DFT results

Crystal; Symmetry; Case; Theory; EA − EV for Mg [eV]; Depth of the defect's deepest level from the nearer band edge [eV]
Al2Te2Se; Cc, #9; Mg-for-Al substitution; r2SCAN+rVV10, against HSE06's band edges; 0.64; 0.64